| crystal | space group | method | result |
|---|---|---|---|
| KSbBrF3 | P-1 | DFT (r2SCAN) | shortest Sb–F distance 1.97 Å; shortest K–F distance 2.68 Å; shortest Sb–Br distance 3.06 Å |
| tetragonal In$_8$Ga$_5$Sn | I$\bar{4}$ | DFT (r2SCAN) | shortest In–Ga distance 2.96 Å; shortest In–Sn distance 3.09 Å |